Computed values

1. BaHf₆S₈ (space group P6̄, #174): r²SCAN net spin moment 0.00 μ_B/atom
2. FeBe5 (space group F-43m): PBE net spin moment 0.24 μ_B/atom